Ca₂Ti₂S₃O₃ (Fmm2) by hybrid DFT (HSE06) (remark: doubtful: the cell and its end members may not have kept one structure) => enthalpy of mixing ΔH_mix from the I4/mcm end members CaTiO₃ and CaTiS₃ 24.78 meV/atom
KBaSb (F4̄3m), Sb-site Si (SiSb), 1/8 substitution by DFT (r2SCAN) => lattice parameter along the a axis 8.215 Å, mean dopant–neighbour distance over the 8 closest atoms 3.508 Å, relative variation of the volume per atom -1.148 %